Calculated properties

Calculations on Fr2NaGaCl5F (I4mm, tetragonal) (under +1.8% shear between [110] and [001]) with PBEsol (remark: without LO-TO splitting) yield a highest-frequency Γ mode without LO–TO splitting of 441 cm-1.
Calculations on CuAl2-type iron hemiboride (pressure: 8 GPa) with HSE06 (remark: without LO-TO splitting) yield a highest-frequency Γ mode without LO–TO splitting of 591 cm-1.
Calculations on HfTi3P4 (Pm-3m, cubic) with PET-OMAD-S (machine-learned potential) yield an average volume per atom of 16 Å³ per atom.
With PBEsol, we obtain for Ba2SrRuO6 (R-3) (remark: not the ground state) an average volume per atom of 15 Å³ per atom.